Calculated properties

Compound; Symmetry; Case; Functional; Remark; Result
reaction Ti(CH3)(NH2)Cp2* + H* → Ti(NH2)Cp2* + CH4* on N/Ti-terminated TiN(100); -; -; rev-vdW-DF2; this method puts whole depositions too far uphill; reaction energy E_rxn, non-interacting separate adsorbates -1.60 eV
an N vacancy with added H near the interface of Al2O3 on GaN(0001); -; 4.1 Å into the GaN from interface 1, the Ga face, (0001), of GaN against Al2O3; r2SCAN; "one site in one model; shallow levels aren't counted; the passivant doesn't stay bonded at the defect"; "equilibrium charge state with EF = E_VBM of GaN 2 e; stable charge state at the CBM of GaN 0.00 e"
w-AlN; -; Ge_Al–Y_Al, charge 0, spin 1/2, about C1 symmetry, nucleus: Y with 5 N at 2.16 to 2.93 Å, part of the defect, 2.92 Å from the atom with the most spin; DD-PBE0 on HSE06 geometries; "this charge is never the stable one; the isotropic part lacks core polarization"; "⁸⁹Y Fermi contact coupling a_iso -18.1 MHz; ⁸⁹Y uniaxial hyperfine constant (A∥ − a_iso)/2 -6.59 MHz"
Ni(CH2CHCH2)2* → Ni(CH2CHCH2)(CH2CCH2)* + H* on the Ni-terminated (100) surface of δ-Ni2Si (b < a < c setting) with 2.9 N(CH3)2/nm² preadsorbed; -; cell cross-section 1.05 nm^2; harmonic transition-state theory on r²SCAN+rVV10//rev-vdW-DF2; "the same calculation in rev-vdW-DF2 missed its lab check on clean surfaces' barriers; the layer rearranges into a higher form than its reference, and a lower one may exist; an adsorbed state may be short-lived; may be too fast, as any rise to the separated fragments isn't counted"; "log10 of the rate constant of the forward reaction in s⁻¹ at 200 °C 6.5; log10 of the rate constant of the forward reaction in s⁻¹ at 300 °C 7.7; log10 of the rate constant of the forward reaction in s⁻¹ at 400 °C 8.6"
InAlP2 (P-4m2) with Ge on 12.5% of the Al sites (1.4×10²¹ cm⁻³); -; ordered alloy, periodic array of neutral dopants, at the undoped r2SCAN lattice, no spin-orbit coupling; HSE06 on r²SCAN geometries; not checked against measurements; "theoretical mean height above the valence band edge of the majority-spin impurity band in the forbidden gap 1.72 eV; theoretical lower edge of the majority-spin in-gap impurity band relative to the VBM 1.38 eV; theoretical upper edge of the majority-spin impurity band in the gap, measured from the valence band maximum 1.82 eV; fractional occupation of the majority-spin impurity band in the band gap 100 %; weight of the majority-spin in-gap impurity states on the Ge site 29 %; contribution of the atoms neighboring Ge to the majority-spin in-gap impurity band 43 %"
interstitial H in amorphous In-Sn-Zn oxide (In:Sn:Zn = 4:1:1); -; 150-atom sample no. 3, Fermi level at the conduction band minimum, against ½H2; HSE06; "a learned potential made the glass; not checked against measurements; includes a lasting rearrangement of the glass"; formation energy of a hydroxyl with two nearby trapped electrons at the most stable site in charge state -1 0.46 eV
bare anatase TiO2(101) slab; -; ordered monolayer of the phosphonic acid C7H9O3P (R-PO(OH)2 → RPO3H* + H*, R = benzyl, H* on a surface anion), 2.58 molecules per square nanometre, with 1 in the computational cell; r²SCAN+rVV10 on rev-vdW-DF2 geometries; "this kind of calculation missed its lab check; such changes were mostly too negative; protons moved, so the layer isn't quite the equation's product"; surface-dipole contribution to the work function change on coating (vacuum-level step, no band bending) -0.34 eV
a free-standing (111) film of 2 cation layers cut from polar orthorhombic (Pca21) HfO2; -; polar axis c, with 4 × (O replaced by 2 F) on each face per 45 Å² cell; one-shot HSE06 on r²SCAN+rVV10 orbitals and geometries; "not checked against measurements; it may have no barrier to the lower form; only metastable; the k-mesh can miss a band edge"; "ionization energy at the positive polar face 10.32 eV; ionisation potential at the negatively polarised face 10.73 eV; E_vac − E_CBM at the positive polar face 4.03 eV; electron affinity (EA) on the face with negative polarisation charge 4.44 eV; theoretical VBM–CBM gap (counting any surface states) 6.29 eV"
molybdite (MoO3); -; B_Mo center; HSE06; -; "shortest B–O separation, defect charge +2 1.40 Å; displacement of B from the lattice site in charge state +2 1.86 Å; shortest B–O separation, defect charge +1 1.34 Å; displacement of B from the lattice site in charge state +1 1.55 Å; shortest B–O separation, defect charge 0 1.44 Å; displacement of B from the lattice site in charge state 0 1.00 Å"
HfZrO4; No. 7; F_O–La_Hf, polar orthorhombic phase, Hf and Zr in alternate (001) planes, charge -1, spin 1/2, on the O site with 1 Hf and 2 Zr at a mean 2.11 Å, about C1 symmetry, nucleus: Hf with 7 O at 2.05 to 2.25 Å, 3.21 Å from the atom with the most spin; DD-PBE0 on HSE06 geometries; "hardly checked against measurements for such a metal; the isotropic part lacks core polarization"; "isotropic hyperfine coupling constant of ¹⁷⁷Hf -6.61 MHz; dipolar ¹⁷⁷Hf hyperfine coupling constant T (A∥ = a_iso + 2T) 3.89 MHz"
β-ZrF4(100) with one added ZrF4 unit; -; reaction Zr* + 4 F* + 3 HCOOH(g) → ZrF(HCOO)3(g) + 3 HF(g) at the added Zr atom (originally bonded to 6 F), 1.54 nm^2 surface supercell; r²SCAN+rVV10; this method missed its lab check on which materials etch; overall reaction energy per removed atom 2.53 eV
hydroxylated α-cristobalite SiO2(101) (single silanols, 4.9 OH/nm²); -; "Zr atom (in C6H17N3Zr; bonded to 3 N and C, and to 2 O of the surface) of the adsorbed product of the step O-Zr(NMe2)3* + O → O-Zr(NMe2)2(NMeCH2)* + OH (earlier: Zr(NMe2)4 binds at O-H and loses NMe2 as HNMe2), at a coverage of 0.61/nm²"; PBEsol ΔSCF on r²SCAN+rVV10 geometries; "its lab check passed, but had no case like this; its calibration, in a metal, may not carry over; the product may have lower forms; less sure for a transition metal in a compound"; Zr 3d5/2 BE (vs. E_vac of the adsorbate-free surface, one-point calibration to experiment) 185.65 eV
In-Ga-Zn oxide (amorphous, 10:1:1 metal atomic ratio); -; "In atom (bonded to 6 O; 3.78 Å from the defect) at an O vacancy (charge 0; the missing O was bonded to 3 In; nearest metals In at 2.1 Å, In at 2.2 Å, In at 2.8 Å, In at 3.6 Å and In at 3.6 Å)"; LAK on r²SCAN geometries; "such values missed their lab check, which had only other elements; a learned potential made the glass; it may ionize in a larger cell; includes a lasting rearrangement of the glass"; ¹¹⁵In NMR quadrupolar coupling parameter C_Q 150 MHz
reaction Ru(C6H6)(chd)* → Ru(C6H6)* + chd* on Al-terminated RuAl(100) precovered with 6.2 CH3 per nm²; -; 1.61 nm² cell, chd: 1,3-cyclohexadiene; harmonic transition-state theory on r²SCAN+rVV10//rev-vdW-DF2; "the same calculation in rev-vdW-DF2 missed its lab check on clean surfaces' barriers; the path may rise further; only an estimate, as no saddle converged; may be too fast, as any rise to the separated fragments isn't counted; further bonds break past the saddle"; "log10 of the rate constant of the forward reaction in s⁻¹ at 200 °C -35.1; log10 of the rate constant of the forward reaction in s⁻¹ at 300 °C -26.9; log10 of the rate constant of the forward reaction in s⁻¹ at 400 °C -21.1; log10(reaction probability per collision from the gas) at 300 °C, site blocking by the layer ignored -37.2"
amorphous Ga-Zn oxide (Ga:Zn = 2:1); -; Ga atom (bonded to 4 O at 1.81 to 1.86 Å), defect-free, quenched sample 8; HSE06 on r²SCAN geometries; "such values missed their lab check; a learned potential made the glass; the sign means little, as η is near 1"; ⁷¹Ga quadrupolar coupling constant C_Q 9.9 MHz
dissociation of adsorbed SiH3Cl into SiH2Cl* and H* on Si-terminated MoSi2(112) (tetragonal phase) bearing 1.8 C6H6 per nm²; -; cell cross-section 1.65 nm^2; harmonic transition-state theory on rev-vdW-DF2; "this method missed its lab check on clean surfaces' barriers; DFT didn't follow the whole path"; "log10 of the rate constant of the forward reaction in s⁻¹ at 200 °C 8.6; log10 of the rate constant of the forward reaction in s⁻¹ at 300 °C 9.1; log10 of the rate constant of the forward reaction in s⁻¹ at 400 °C 9.5; log10(reaction probability per collision from the gas) at 300 °C, site blocking by the layer ignored -2.2"
AlI3 adsorbed on Al-terminated γ-TiAl(110) precovered with 4.4 N(CH3)2 per nm²; -; cell cross-section 1.37 nm^2; RPBE//rev-vdW-DF2; "the same calculation in rev-vdW-DF2 missed its lab check on clean surfaces; the surface itself rearranges; the layer rearranges into a higher form than its reference, and a lower one may exist"; energy of adsorption (negative = exothermic) 0.70 eV
amorphous indium gallium oxide with an atomic In:Ga ratio of 3:1; -; "In atom (bonded to 6 O; 3.42 Å from the defect) at an O vacancy holding two H (charge 0; as two H on metals; the missing O was bonded to 3 In and 1 Ga; nearest metals Ga at 2.1 Å, In at 2.2 Å, In at 2.2 Å, In at 2.3 Å and In at 3.6 Å)"; r2SCAN; "such values missed their lab check, which had only other elements; a learned potential made the glass"; "¹¹⁵In NMR quadrupolar coupling parameter C_Q 259 MHz; η (EFG) 0.15"
hexagonal GaN; -; Be_Ga–F_i, energetically preferred configuration in each charge state; HSE06; "the pair may not be bound; not checked against measurements"; "ΔV_rel (q = -2, EF = EV) 5.7 Å³; ΔV_rel (q = -2, EF = EC) -6.5 Å³; formation energy shift per percent of tensile biaxial (001) strain, q = -2, at EF = EV 72 meV/%; dE_f/dε for uniaxial stress ∥ [100] (ε > 0 in tension, q = -2, EF = E_VBM, min. over orientations) 12 meV/%; max ∂E_form/∂ε for [100] uniaxial stress, tension positive, maximum taken over orientations, charge state q = -2, εF = VBM 31 meV/%"
vacuum-separated Hf0.5Zr0.5O2 (111) slab containing 6 cation planes and constructed from the non-centrosymmetric orthorhombic structure (space group Pca2_1); -; c polar axis, Hf and Zr ordered in alternate planes, 1×2 lateral cell, 2 pairs of OH⁻ (positive face) and H⁺ (negative face), 2 Y at Hf sites plus 1 O vacancy per 91 Å² cell, dopants in the surface cation layer of the positive face; r²SCAN on r²SCAN+rVV10 geometries; "the same calculation in r2SCAN+rVV10 missed its lab check; includes a lasting rearrangement of the host"; E_seg(Y) relative to the slab's central layers (negative means segregation is preferred) -1.692 eV per Y
In-Ga-Zn oxide (amorphous, 1:2:1 metal atomic ratio); -; "Ga atom (bonded to 4 O; to 5 O without the defect; 2.13 Å from the defect) at an O vacancy (charge +2; the missing O was bonded to 2 In, 1 Ga and 1 Zn; nearest metals Ga at 2.1 Å, In at 2.3 Å, Zn at 2.6 Å, In at 3.1 Å and Zn at 3.3 Å)"; LAK on r²SCAN geometries; "such values missed their lab check; a learned potential made the glass"; ⁷¹Ga quadrupolar coupling constant C_Q -18.4 MHz
periodic (110) heterostructure of alternating BaTiO3 and BaSnO3 perovskite layers; -; 3:1 cation layers per repeat, no external stress; LDA; not checked against measurements; E_form from 0.75 perovskite-type BaTiO3 and 0.25 perovskite-type BaSnO3 0.7 meV per formula unit
vacant oxygen site near the boundary between amorphous Al2O3 and the (-201) face of β-phase Ga2O3; -; within non-crystalline Al2O3, 5.0 Å from interface no. 1; HISS; "one site in one model; shallow levels aren't counted; a lower structure may be missing"; "stable defect charge with Fermi energy at the valence band top of β-Ga2O3 2 e; most stable charge state q with Fermi level at the conduction-band minimum of β-Ga2O3 0.00 e"
CH3O on CH2CHCHCH2-precovered Ru(0001) (2.0 CH2CHCHCH2/nm²); -; cell cross-section 1.02 nm^2; rev-vdW-DF2; -; "adsorbate net charge from Bader charge analysis -0.52 e; change in work function due to adsorption -0.29 eV; highest harmonic vibrational frequency of the adsorbate 2965 cm^-1"
monoclinic ZrO2; P21/c; Mg on Zr's site next to Y on Zr's site, charge 0, spin 1/2, about C1 symmetry, nucleus: O with 1 O at 1.32 Å, 1 Zr at 2.28 Å and 1 Y at 2.40 Å, 1.32 Å from the atom with the most spin; PBEsol on HSE06 geometries; the sign means little, as η is near 1; nuclear quadrupole coupling constant of ¹⁷O -14.1 MHz
surface reaction SiH4* → SiH3* + H* on silicon-terminated NiSi2(111) precovered with 1.7 PF3/nm²; -; cell cross-section 1.15 nm^2; RPBE//rev-vdW-DF2; -; "transition-state energy relative to the gas-phase reactant 0.97 eV; change in transition-state energy from the clean surface, with both energies relative to the gas -0.08 eV"
Rh(CH2CHCH2)(CO)2 on Al/Rh-terminated RhAl(110) in the presence of preadsorbed rhodium (15.8 × 10¹⁴ atoms/cm²); -; cell cross-section 1.01 nm^2; rev-vdW-DF2; "this method missed its lab check on clean surfaces; it may split as it lands"; "energy of adsorption (negative = exothermic) -3.73 eV; ΔE_ads relative to the clean surface (positive = weaker adsorption) -0.78 eV"
amorphous indium zinc oxide with an atomic In:Zn ratio of 2:1; -; "H atom (neighbours In at 1.91 Å (which has 3 O), Zn at 1.99 Å (4 O), Zn at 2.07 Å (4 O); nearest O at 2.47 and 2.48 Å) at an O vacancy with one H 3.6 Å away (charge 0; as H on metal; the missing O was bonded to 3 In; the metals nearest to the vacant site are In at 2.0 Å, In at 2.0 Å, In at 2.7 Å, In at 3.4 Å and In at 3.5 Å)"; r2SCAN; "not checked against measurements; a learned potential made the glass; it may ionize in a larger cell; this form is never the stable one in HSE06"; "¹H isotropic hyperfine parameter a 54.9 MHz; ¹H A-tensor principal value (smallest by absolute value) 53.7 MHz; ¹H HFCC (intermediate-magnitude principal component) 54.0 MHz; A_max(¹H) (hyperfine principal value of largest magnitude) 57.0 MHz"
Si(110)–SiO2 interface; -; "Si atom (bonded to 1 F at 1.59 Å, 2 O at 1.60 to 1.61 Å and 1 Si at 2.32 Å; bonded to the added F; 1.3 Å into the amorphous SiO2 from the interface) at a Si dangling bond (backed by two O and one Si) with added F (charge 0; 1.7 Å into the amorphous SiO2 from the interface) in a stack"; PBEsol ΔSCF on HSE06 geometries; "atoms' shifts narrowly missed their lab check; one small model of the interface; the frozen core made Si's shifts 12% too large in test molecules; includes this model's interface dipole"; "Si 2p CLS vs. the average BE inside defect-free Si 2.51 eV; initial-state component of the Si 2p binding-energy shift, referenced to the average peak position inside the pristine silicon 1.13 eV; Si 2p final-state shift, referenced to the mean peak position in the interior of the pristine Si 1.38 eV"
zircon-type ZrSiO4; -; F_O–v_O, lowest-energy state along the hop path; HSE06; "a rival form or path lies close; not checked against measurements"; "lowest diagonal component of the elastic dipole tensor in its principal axes, for charge state +1 and a Fermi level at the valence band edge (positive if it swells the crystal) -8.0 eV; elastic dipole P_mid (intermediate eigenvalue, positive for outward expansion of the crystal), charge +1, EF = VBM -3.6 eV; largest elastic dipole eigenvalue at charge +1, Fermi energy at the valence-band maximum (positive if the lattice expands) 0.0 eV"
BAs; No. 216; (111)-oriented surface, 19.3 Å slab, cut between atomic planes 2.07 Å apart, with B outermost on one side and As on the other, reconstructed in a cell of 3.38 × 5.86 Å, on the side cut with As outermost, for the B atom 0.60 Å below the outermost atom; r2SCAN; may depend on the slab's thickness; "Bader effective charge Q 0.16 e; d_min(B-As) 2.044 Å"
amorphous In-Ga oxide (In:Ga = 1:2); -; "O atom (bonded to 2 In and 2 Ga; 3.46 Å from the defect) at interstitial H (charge +1; as a hydroxyl; nearest metals Ga at 2.3 Å, Ga at 2.4 Å, In at 2.5 Å, Ga at 3.0 Å and In at 3.0 Å)"; r2SCAN; "such values missed their lab check; a learned potential made the glass"; "¹⁷O quadrupolar coupling constant C_Q 1.57 MHz; η (EFG) 0.13"